Computed values

| crystal | symmetry | functional | remark | phonon frequency ω of the strongest Raman-active mode with ω > 50 cm⁻¹ [cm^-1] |
|---|---|---|---|---|
| Ag3NbSe4 | P-43m, No. 215 | DFT-r2SCAN | with a line 75% as strong at 226 cm⁻¹ | 167 |